Simulation summary

When the N$_{\mathrm{i}}$-Sc$_{\mathrm{Ga}}$ complex in hexagonal gallium mononitride (charge +1, spin 1, about Cs symmetry, nucleus: Sc with 6 N at 2.03 to 2.64 Å, part of the defect, 2.12 Å from the atom with the most spin) is calculated with PBEsol on HSE06 geometries, the ∫(ρ↑ − ρ↓) dV over the atom's Voronoi cell is 0.078 electrons.
When the gas-phase ligand exchange Ni(CH2CHCH2)Cp + SiCl4 → NiCpCl + SiCl3CH2CHCH2 is calculated with PBE0-D3(BJ)//ωB97X-D3(BJ) (remark: not checked against measurements; part of the path wasn't followed, so the barrier may be higher), the activation enthalpy at 298 K relative to the separated reactants on the singlet surface is 115.8 kJ mol⁻¹.
We ran r2SCAN meta-GGA on Zr migration by the vacancy mechanism in WC in P-6m2 (on W's site, paired with a vacancy of W) (remark: not checked against measurements; may not be converged with the cell's size) and found that its solute–vacancy binding energy (positive = attractive) is 0.71 eV.
We ran DFT-LDA on hexagonal wurtzite AlN with 2.08% anion-site As doping (zero stress, Al$_{48}$N$_{47}$As supercell, lowest-energy unconstrained polarization switching path found for 48 formula units) (remark: not checked against measurements) and found that its polarization switching barrier is 89.8 meV per formula unit.
We ran r2SCAN ΔSCF on r2SCAN+rVV10 geometries on a C atom (bonded to 2 H, N and C) of intact adsorbed (3-aminopropyl)triethoxysilane on Ru(0001), with a quarter layer of O in hcp hollows (2×2) (coverage 0.57 per nm²) (remark: not checked against measurements) and found that its core-level C 1s binding-energy shift (relative to C bonded to 2 H, N and C in gaseous APTES, after adding the adsorbate-free surface's work function) is 0.17 eV, its initial-state part of the C 1s shift (relative to C bonded to 2 H, N and C in gaseous APTES, after adding the adsorbate-free surface's work function) is 2.06 eV and its final-state (screening) part of the C 1s shift (relative to C bonded to 2 H, N and C in gaseous APTES, after adding the adsorbate-free surface's work function) is -1.89 eV.
We ran binary-encounter-Bethe (BEB) theory on G0W0 levels//ωB97X-D3(BJ) on gaseous InHMe2 (name: hydridodimethylindium) (remark: not checked against measurements) and found that its electron energy at the ionization cross section maximum is 72 eV.
We ran DD-PBE0 on HSE06 geometries on the N$_{\mathrm{O}}$-N$_{\mathrm{O}}$ complex in m-zirconium oxide (charge -1, spin 1/2, on the O site with 4 Zr at a mean 2.21 Å and the O site with 4 Zr at a mean 2.21 Å, about Ci symmetry, nucleus: O with 4 Zr at 2.15 to 2.30 Å, 2.79 Å from the atom with the most spin, mean of 2 alike) (remark: this charge is never the stable one) and found that its isotropic hyperfine interaction with the oxygen-17 nucleus is -3.25 MHz, its ¹⁷O anisotropic hfi parameter (A∥ − a)/2 is -2.42 MHz and its ∫(ρ↑ − ρ↓) dV over the atom's Voronoi cell is 0.014 electrons.
When the gas-phase abstraction reaction of F atoms with GeH$_4$ to give GeH$_3$ and HF is calculated with r2SCAN-D4//ωB97X-D3(BJ), the enthalpy of reaction at 298 K is -208.7 kJ mol⁻¹.
When the loss of H⁺ and 2 H$_2$O from [Ce(H$_2$PO$_4$)$_2$(H$_2$O)$_6$]⁺ in water to give [Ce(HPO$_4$)(H$_2$PO$_4$)(H$_2$O)$_4$] (ligand, in any protonation state: phosphate) is calculated with ωB97M-V/SMD//B3LYP-D4 with no outer waters and a literature proton hydration energy (remark: this method missed its lab check; the method's mean absolute error on like measurements is 4.1 log units), the pK_a at 25 °C is 2.5 and the Δ$_r$G⦵(25 °C) is 14.2 kJ mol⁻¹.
When the gas-phase ligand exchange RuH(O)F3 + SiH4 → RuH2(O)F2 + SiH3F is calculated with ωB97X-D3(BJ) (remark: a species has a lower, rearranged form), the length of the newly formed Ru–H bond in the first product is 1.57 Å, the Ru–H Mayer bond order in the first product (new bond) is 0.88 and the Hirshfeld charge q(Ru) in the first product is 0.75 e.
When a Ti atom (bonded to 4 O, and to Co of the surface) of intact adsorbed Ti(OMe)4 on bare CoSi2(111), ending in a Si-Co-Si trilayer (coverage 0.91 per nm²) is calculated with RPBE ΔSCF on r2SCAN+rVV10 geometries (remark: its lab check passed, but had no case like this; its calibration, in a metal, may not carry over; less sure for a transition metal in a compound), the BE(Ti 2p3/2) relative to the Fermi edge with single-line experimental calibration is 455.77 eV.
We ran HSE06 hybrid DFT on oxygen interstitial near the heterointerface of an amorphous ZrO$_2$ film on amorphous Al$_2$O$_3$ (z = 5.3 Å into a-ZrO$_2$ (z = 0 at interface 1), nearest bonded atoms 3 Zr at q = +2 and 3 Zr at q = -2) (remark: one site in one model; a metastable level; the glass itself may hold the carrier; the defect moves or rebonds away from this site; not converged with the cell's size; its depth differs with its charge; this method missed its lab check) and found that its +2/+1 trap level above the valence band edge of amorphous ZrO$_2$ is 0.93 eV, its separation between the amorphous ZrO$_2$ conduction-band edge and the +2/+1 trap level, E$_C$ − E$_t$ is 4.13 eV, its +2/+1 trap level above the valence band edge of amorphous Al$_2$O$_3$ is 0.96 eV and its separation between the amorphous Al$_2$O$_3$ conduction-band edge and the +2/+1 trap level, E$_C$ − E$_t$ is 4.48 eV.